Computed values

Formula; Symmetry; Case; Method; Lattice thermal conductivity along c at 300 K by the Boltzmann equation in HSE06 [W/(m K)]
ZnBe₃Se₄; P-43m, #215; temperature: 300; HSE06; 28.64
ScSbO₄; Cmmm, #65; temperature: 300; HSE06; 52.86
Pt₂SiS₆; P-31m, #162; temperature: 300; HSE06+D3; 5.97
AlSbO4; Cmmm; temperature: 300; HSE06; 58.40
Cs₂SrSiS₄; P2₁/c, #14; temperature: 300; HSE06; 0.45
La₄Hf₃O₁₂; R-3, #148; temperature: 300; HSE06; 2.09
SrLaAlSiO₆; F-43m, #216; temperature: 300; HSE06; 12.38
BaCd₂Sb₂; Pnma, #62; temperature: 300; HSE06; 0.46